When defect chalcopyrite ZnGa2Se4 is calculated with r2SCAN, the theoretical E_g (direct) is 2.041 eV. Measurements on ZnGa2Se4 (I-4) find a band gap of 2.2 eV (defect chalcopyrite, 298 K, approximate).
We ran HSE06 on ordered GaSbTe0.5S1.5Se (space group P1, triclinic) (using the Ga2Al2TeS3Se2 cell parameters) and found that its theoretical E_g (direct) is 1.006 eV.
When SOCl2 (space group P21/m) is calculated with HSE03, the theoretical E_g (direct) is 4.569 eV.
When AlVO4 (space group F-43m, cubic) is calculated with r²SCAN-L, the theoretical E_g (direct) is 3.547 eV.